Computed values

[PBEsol] Cd₅SSeTe₃ (R3m, #160): shear modulus (Hill average) = 14.62 GPa, Young's modulus (Hill average) = 39.61 GPa, elastic constant C11 = 68.83 GPa, elastic constant C12 = 34.68 GPa, elastic constant C13 = 31.81 GPa, elastic constant C33 = 75.06 GPa